Task: estimate the HSE06 result for a complex of one nitrogen vacancy and 2 hydrogen atoms near the interface of Si₃N₄ on the polar surfaces of GaN (6.0 Å inside GaN from interface 2, Si₃N₄/GaN on the (0001̄) N face) (remark: one site in one model; this method missed its lab check).
Answer: +1/-1 CTL relative to the GaN VBM 3.17 eV

Task: estimate the r²SCAN result for an O interstitial near the Al₂O₃/GaN(0001) interface (0.0 Å into the GaN from interface 2, the N face, (000-1), of GaN against Al2O3, bonded to 3 Ga at charge +2, bonded to 3 Al at charge -2) (remark: one site in one model; a metastable level in HSE06; includes a wider rearrangement of the stack; the defect moves or rebonds away from this site; its depth differs with its charge; the same calculation in HSE06 missed its lab check).
Answer: +2/+1 CTL relative to the GaN VBM 1.21 eV and +1/0 CTL relative to the GaN VBM 0.45 eV